formula & case & theory & remark & change in transition-state energy from the clean surface, with both energies relative to the gas [eV] \\
\hline
elementary step Mo(CO)6* → Mo(CO)5* + CO* on Mo(321) at an O precoverage of 10.8 nm⁻² & 1.67 nm² cell & RPBE//rev-vdW-DF2 & the layer rearranges into a higher form than its reference, and a lower one may exist; the clean surface was searched harder than the layer; it binds differently on the clean surface & 5.27 \\